Simulation summary

[r²SCAN] AuRhBa2 (Amm2): maximum ρλ over the transport axes = 115 ×10⁻¹⁶ Ω m²
[r²SCAN+U+rVV10] MnRb2GeI6 (P1): absolute local spin moment on Mn including SOC = 4.47 μ_B
[r²SCAN] PtRu3Y4 (P4/mmm): maximum ρλ over the transport axes = 13.3 ×10⁻¹⁶ Ω m²
[r²SCAN+rVV10] YZrSb2 (R-3m): CIE L* = 70, a* = 0.00, b* (CIELAB color) = 0.00, C* = 0.00
[r²SCAN] Al6ZnTi (P4/mmm): plasma energy = 4.66 eV, root-mean-square Fermi velocity = 5.64 ×10⁵ m/s, ρ_0λ product = 14.0 ×10⁻¹⁶ Ω m², lowest free-carrier plasma energy = 4.45 eV, maximum plasma energy ħω_p = 5.07 eV, ρλ product along the best axis = 12.1 ×10⁻¹⁶ Ω m²
[r²SCAN] AgCuPd2Mg4 (R-3m): plasma energy = 7.96 eV, root-mean-square Fermi velocity = 11.1 ×10⁵ m/s, ρ_0λ product = 8.80 ×10⁻¹⁶ Ω m², lowest free-carrier plasma energy = 7.82 eV, maximum plasma energy ħω_p = 8.02 eV, ρλ product along the best axis = 8.67 ×10⁻¹⁶ Ω m²
[r²SCAN] RhSn (Pnma): bulk modulus B = 130 GPa
[r²SCAN] MgB2S4 (P2_1/c): minimum boron–sulfur bond distance d_min = 1.91 Å, minimum magnesium–sulfur bond distance d_min = 2.47 Å
[r²SCAN+U] Na3CrSiO7C (P2_1/m): magnetization M = 0.00 μ_B/atom
[r²SCAN] Al2Ga4Sr (Immm): principal component of the electric field gradient at the strontium site = 0.53 ×10²¹ V/m², EFG asymmetry parameter η at the Sr site = 0.17, absolute value of the nuclear quadrupole coupling constant of strontium = 3.91 MHz, frequency of the uppermost Sr NQR line = 0.650 MHz, principal component of the electric field gradient at the aluminum site = -3.10 ×10²¹ V/m², EFG asymmetry parameter η at the Al site = 0.64
[r²SCAN shifted to the HSE06 gap] Eu2B5O9Br (Pnn2): optical absorption edge at 1 μm⁻¹ (direct transitions only) = 3.80 eV, calculated optical absorption onset relative to E_g = 0.44 eV, optical absorption edge at 10 μm⁻¹ (direct transitions only) = 4.00 eV, absorption coefficient at 589 nm from direct transitions = 0.00 per μm, ideal solar conversion efficiency of a 0.5 micron thick PV cell without phonon-assisted absorption = 0.5 %
[r²SCAN] YSc2Al6 (P6/mmm): mean Bader atomic volume of yttrium = 16.0 Å3, mean Bader atomic volume of scandium = 12.6 Å3, mean Bader atomic volume of aluminum = 21.8 Å3
[r²SCAN+rVV10] Ti3TeSe6 (P-3m1): D(E_F) with spin-orbit interaction = 0.29 per eV per atom
[r²SCAN+rVV10] C10H10N4O2S2 (P-1): C 2p orbital occupancy per atom = 2.7, C 2p-band center vs. VBM (occupied states) = -5.42 eV, H 1s orbital occupancy per atom = 0.6, H 1s-band center vs. VBM (occupied states) = -6.13 eV, O 2p orbital occupancy per atom = 4.6, O 2p-band center vs. VBM (occupied states) = -4.79 eV
[r²SCAN] GaZn4Ag4 (I4/mmm): CIE L* = 90, a* = 0.00, b* (CIELAB color) = 0.00, C* = 0.00
[r²SCAN] Fe2Ni5Al (I4/mmm): minimum iron–nickel bond distance d_min = 2.48 Å, minimum nickel–aluminum bond distance d_min = 2.50 Å, NN Ni–Ni separation = 2.50 Å